First-principles data

crystal  symmetry  case  functional  theoretical band gap [eV]  measured
Ga6ScY2  P6/mmm  (10-10) surface plane, 6.3 Å film  PBEsol  0.00  -
Al2Se2S  P1  -  PBE0-1/3  4.05  -
CuPd2Hf  P4/mmm  -  r2SCAN+rVV10+SOC  0.00  -
Y3Co  Pnma  (001) surface, 9.3 Å film  HSE06  0.00  bulk Y3Co (Pnma): band gap = 0 eV (a metal, no gap)
PdNa2Cl6  R-3  2D sheet, 4 layers  PBEsol  1.71  -
Zr2VC  P63/mmc  -  HSE03  0.00  -
Pd3Ni2Ir4  Immm  -  r2SCAN  0.00  -
Pd3V2S8  P-3m1  -  sX-LDA  1.75  -
ZnAu5Sr  -  (100) thin film, about 11 Å thick, with Pt for the outermost Au  PBEsol  0.00  -
Zn4HgTe5  Imm2  (100) surface plane, 4.3 Å film  HSE03  2.66  -
NiPdCo3Fe5  P4mm  -  PBEsol+DMFT  0.00  -
ScPt  -  (110) film, about 14 Å thick, with Ir for the outermost Pt  HSE06  0.00  -
Sc3NiAu2  P-3m1  -  PBEsol  0.00  -
InSbSeTe2  R-3m  2D sheet, 2 layers  GW (G0W0 from r2SCAN)  0.91  -
TaMnFe2Co4As4  Pm  -  r2SCAN+rVV10  0.00  -
Pt2LaSrAs2  P-3m1  (11-20) surface plane, 6.4 Å film  BEEF-vdW  0.00  -